Simulation summary

Sn2Ag2Ba [I4/mmm] / HSE06 / lowest zone-center optical phonon frequency (negative if imaginary) 26.26 cm-1
Ga4AlSb5 [I-4] / r²SCAN / lowest zone-center optical phonon frequency (negative if imaginary) 72.46 cm-1